Task: estimate the PET-MAD-S 1.6 (machine-learned potential) result for Sn2GeSi5 (Ima2, orthorhombic).
Answer: K0 69 GPa

Task: estimate the r2SCAN+D3(BJ) result for InGaCl6 (C2, monoclinic).
Answer: K0 20 GPa

Q: What does DFT (PBEsol) give for Zr3GeN (Cmcm, orthorhombic)?
A: The K0 is 169 GPa.

Q: What does MACE-MPA-0 (machine-learned potential) give for Lu2TaNbN4O2 (Pm, monoclinic)?
A: The K0 is 150 GPa.

Q: What does DFT (PBEsol) give for Li2MnGeSe4 (I-42m, tetragonal)?
A: The K0 is 38 GPa.

Q: What does DFT (r2SCAN) give for LuPd5Al4 (P4/mmm, tetragonal)?
A: The K0 is 152 GPa.

Task: estimate the DFT (r2SCAN) result for Sc5Sb4Se (I4/m, tetragonal) (using the Sc5Sb4Te cell parameters).
Answer: K0 62 GPa

Q: What does DFT (PBEsol) give for InGa3P2Sb2 (Cmm2, orthorhombic) (using the InAl3P2Sb2 cell parameters)?
A: The K0 is 58 GPa.